First-principles data

* MoReS3Se (P3m1), +1.5% biaxial strain in the (0001) plane: PBE+D3(BJ) unit cell dimension a 3.182 Å, length of lattice vector c 12.20 Å, ρ_calc 7.099 g/cm^3, mean NN distance 2.422 Å, minimum distance from S to its nearest neighbors 2.367 Å, longest S–X distance (X = first-shell neighbor) 2.410 Å
* BiInN2 (bismuth indium nitride) (P4/mmm): PBEsol volume 15 Å³ per atom
* T′-La2CuO4 (I4/mmm), +1.5% shear strain between [100] and [001]: optB88-vdW calculated E_gap 0.0 eV
* RbKSe3 (Cmc21): MACE-MPA-0 (machine-learned potential) (remark: without LO-TO splitting) ω_max(Γ) 227 1/cm